Formula; Symmetry; System; Theory; Remark; Result
BP; F-43m; Na interstitial at the (111) CTB, rotation-type twin boundary, +1 charge state, with respect to its preferred bulk site on the energetically favored side of the polar interface; HSE06 on r2SCAN geometries (VASP); "not checked against measurements; uncertain by about 0.005 eV from the potential step across the fault"; relative energy of the site coordinated by 3 B and 3 P atoms, 0.1 Å from the fault centre towards the anion-terminated face -0.981 eV
Ag; Fm-3m; Cd_Ag at the (111) CTB, ΔE = E(site) − E(bulk site); PBEsol on rescaled r2SCAN geometries (VASP); not checked against measurements; "E_site at d = 0.0 Å from the fault center (hexagonal layer) -0.016 eV; relative energy of the site with local cubic stacking at a distance of 2.4 Å from the middle of the fault -0.007 eV"
AlN; F-43m; Si on N's site at the intrinsic stacking fault on (111), charge -1, relative to its site in the bulk on the polar fault's lower-energy side; PBEsol on rescaled r2SCAN geometries (VASP); "not checked against measurements; uncertain by about 0.02 eV from the potential step across the fault"; "relative energy of the site in a hexagonally stacked layer 0.3 Å from the fault centre towards the anion-terminated face 0.514 eV; E_seg (hexagonal stacking, 2.2 Å from the fault midplane toward the cation face) 0.624 eV; site energy at 2.8 Å from the fault center toward the anion face (cubic stacking) 0.098 eV"
Cu; Fm-3m; cobalt impurity atom on the (111) facet, unreconstructed Cu(557), A steps ({100} microfacets), 12.4 Å wide terraces, 1 Co atom per 7.6 Å of step edge, with respect to Co replacing a first-layer Cu atom in the middle of the terrace; DFT (PBEsol); not checked against measurements; "site energy E_site of an impurity substituting for a host Cu atom in the step-edge row 0.24 eV; E_site (solute replacing top-layer Cu at the step foot) -0.06 eV; E_site (solute adatom attached to the step, μ_Cu = E_bulk per atom) 0.68 eV; relative energy of the adatom-on-terrace configuration (additional Cu atom taken at the bulk energy per atom) 1.55 eV"
Si; P6_3/mmc; Hf_Si at the (0001) I3 (T2) stacking fault, 0 charge state, referenced to the corresponding site in the bulk; PBEsol on rescaled r2SCAN geometries (VASP); "not checked against measurements; a lower structure may be missing"; "E_site at d = 1.2 Å from the fault center (hexagonal layer) 0.626 eV; relative energy of the site with local cubic stacking at a distance of 2.0 Å from the middle of the fault -0.034 eV"